With r2SCAN on r2SCAN+rVV10 geometries, we obtain for a surface Al atom (bonded to 5 O; 1.6 Å below the adsorbate-free surface's top heavy atom) beside reacted BCl3 (split into BCl2 (on O) and Cl (on Al)) on hydroxylated α-Al2O3(0001), with 5.1 terminal OH and 5.1 bridging OH per nm² (coverage 0.73 per nm²) (remark: other products may be lower) an atoms-in-molecules (AIM) charge on Al in the ground state of 2.51 e and a Bader charge of Al with the core hole (hole charge included) of 2.98 e.